Crystal & Symmetry & System & Functional & Computed max. energy gap near EF [eV] & Computed gap between the highest occupied and lowest unoccupied levels [eV] \\
\hline
ordered In0.375Ga0.125Al0.5Sb & No. 6 & neutral O in an interstitial position (O_i), 32-atom supercell & HISS & 1.243 & 1.243 \\